Simulation summary

Calculations on the reaction MoOF4 → MoOF3* + F* at a full inhibitor layer of bis(dimethylamino)dimethylsilane (bound by SiMe2(NMe2)2 + H* → SiC4H12N* + C2H7N; 2.1 per nm²), less one molecule per cell, on amorphous SiO2 with 4.1×10¹⁴ OH/cm² (simulation cell cross-section 1.45 nm²) with optB88-vdW//r2SCAN+rVV10 (remark: not checked against measurements; one patch of a glass that a learned potential made; the reference layer relaxed to a lower form; the slab has a lower form) yield a transition-state energy (relative to the separated reactants) of 0.89 eV, a shift of the transition-state energy by the inhibitor (inhibited less uninhibited surface, each at its best site) of 1.12 eV and a reaction energy (from the separated reactants to the adsorbed products) of -0.92 eV. Calculations on the reaction O-H* + HfI4 → O-HfI3* + HI at a full inhibitor layer of butanethiol (bound by BuSH + OH* → C4H9S* + H2O; 3.3 per nm²) on amorphous HfO2 with 6.7×10¹⁴ OH/cm² (simulation cell cross-section 1.19 nm²) with r2SCAN+rVV10 (remark: not checked against measurements; one patch of a glass that a learned potential made) yield a transition-state energy (relative to the separated reactants) of 0.25 eV, an activation barrier (from the adsorbed state) of 1.48 eV, a shift of the transition-state energy by the inhibitor (inhibited less uninhibited surface, each at its best site) of 2.39 eV, a reaction energy (from the separated reactants to the adsorbed products) of 0.06 eV and a reaction energy (from the separated reactants to the separated products) of 0.24 eV. With rev-vdW-DF2//r2SCAN+rVV10, we obtain for the reaction Hf(NO3)4 → HfN4O12* (with its ring open) at a full inhibitor layer of butanethiol (bound by BuSH → C4H9S* + ½ H2; 5.7 per nm²), less one molecule per cell, on bare ruthenium(0001) (simulation cell cross-section 1.57 nm²) (remark: not checked against measurements; from a constrained structure, not a true saddle; the inhibitors move aside, over an unknown barrier; the top may be a constrained point on the way into the layer) a transition-state energy (relative to the separated reactants) of -0.60 eV. With ωB97M-V//r2SCAN+rVV10, we obtain for the reaction Mo(MeCp)(CO)2(NO) → Mo(MeCp)(CO)(NO)* + CO (Mo(MeCp)(CO)2(NO) = dicarbonyl(methylcyclopentadienyl)(nitrosyl)molybdenum) at a full inhibitor layer of bis(dimethylamino)dimethylsilane (bound by SiMe2(NMe2)2 + H* → SiC4H12N* + C2H7N; 1.8 per nm²), less one molecule per cell, on amorphous Al2O3 with 7.2×10¹⁴ OH/cm² (simulation cell cross-section 1.11 nm²) (remark: not checked against measurements; an unconfirmed saddle; one patch of a glass that a learned potential made; the slab has a lower form) a transition-state energy (relative to the separated reactants) of -0.07 eV, an activation barrier (from the adsorbed state) of 1.18 eV and a shift of the transition-state energy by the inhibitor (inhibited less uninhibited surface, each at its best site) of 0.12 eV. Calculations on the reaction [C6H6N]* + TaCl5 → Cl* + [C6H6N]TaCl4 at a full inhibitor layer of aniline (bound by aniline → C6H6N* + ½ H2; 5.4 per nm²) on bare Cu(111) (1.48 nm² cell) with rev-vdW-DF2//r2SCAN+rVV10 (remark: not checked against measurements; a lower path may exist; an inhibitor lifts off the surface, over an unknown barrier; the top may be a constrained point on the way into the layer) yield a transition-state energy (relative to the separated reactants) of 6.06 eV. With optB88-vdW//r2SCAN+rVV10, we obtain for the reaction MoCl5 → MoCl4* + Cl* at a full inhibitor layer of butylphosphonic acid (bound by BuPO3H2 → PC4H10O3* + ½ H2; 5.6 per nm²) on clean TiN(100) surface (simulation cell cross-section 1.78 nm²) (remark: not checked against measurements; a surface atom is drawn up, over an unknown barrier; from a constrained structure, not a true saddle) a transition-state energy (relative to the separated reactants) of 4.86 eV and a shift of the transition-state energy by the inhibitor (inhibited less uninhibited surface, each at its best site) of 9.93 eV. Calculations on the reaction Si-C + HF → Si-F + H-C of one molecule with one Si-C bond in hydrogenated a-SiCN containing 21 atom % H (Si46N32C26H28 supercell) (at a representative 1.91 Å Si–C bond, with the attacked Si coordinated by 2 N and 2 C, and the leaving C by 4 Si at 98°, 118° and 137° to that bond) with rev-vdW-DF2 on r2SCAN+rVV10 geometries (remark: barely checked against measurements; the glass is a bond-switching model; this glass's gap and easiest reactions may be those of defects; probably about 0.2 eV too low, to judge by coupled cluster on molecules) yield a transition-state energy (relative to the free gas and the empty glass) of 0.87 eV and an activation barrier (from the molecule's lowest state beside the bond) of 0.56 eV. Calculations on the reaction RuO4 → RuO4* (in which the surface's Si-N bond parts) at a full inhibitor layer of butyltrihydroxysilane (bound by Si(nBu)(OH)3 + NH2* → SiC4H11O3* + NH3; 3.4 per nm²) on amorphous Si3N4, surface groups: 4.3 NH2/nm² + 4.3 NH/nm² (simulation cell cross-section 1.16 nm²) with optB88-vdW//r2SCAN+rVV10 (remark: not checked against measurements; a structure isn't fully relaxed; from a constrained structure, not a true saddle; its edge-sharing tetrahedra may be unusually reactive; its electronic state is in doubt; one patch of a glass that a learned potential made; the slab has a lower form) yield a transition-state energy (relative to the separated reactants) of 2.83 eV, an activation barrier (from the adsorbed state) of 3.36 eV and a shift of the transition-state energy by the inhibitor (inhibited less uninhibited surface, each at its best site) of 2.64 eV. Calculations on the reaction Mo(PhEt)2 → C16H19Mo* + H* (by C-H scission; Mo(PhEt)2 = bis(ethylbenzene)molybdenum) at a full inhibitor layer of (dimethylamino)trimethylsilane (bound by SiMe3(NMe2) → SiC5H14N* + ½ H2; 2.0 per nm²) on bare tungsten(110) (simulation cell cross-section 1.48 nm²) with rev-vdW-DF2//r2SCAN+rVV10 (remark: not checked against measurements; a structure isn't fully relaxed; an unconfirmed saddle; other bonds change too; the inhibitors move aside, over an unknown barrier) yield a transition-state energy (relative to the separated reactants) of 1.03 eV and a shift of the transition-state energy by the inhibitor (inhibited less uninhibited surface, each at its best site) of 4.28 eV. Calculations on the reaction B-C + H2 → B-H + H-C of one molecule with one B-C bond in amorphous SiBCN with 8 at.% H (Si28B24N54C8H10 model) (one representative bond, d(B–C) = 1.55 Å, attacked B bound to 2 N + 1 C, leaving C to 2 B + 2 Si, angles to the bond at C = 99°, 111°, 118°) with rev-vdW-DF2 on r2SCAN+rVV10 geometries (remark: barely checked against measurements; the glass is a bond-switching model; other bonds change too; this glass's gap and easiest reactions may be those of defects; probably about 0.2 eV too low, to judge by coupled cluster on molecules) yield a transition-state energy (relative to the free gas and the empty glass) of 2.06 eV and an activation barrier (from the molecule's lowest state beside the bond) of 2.15 eV.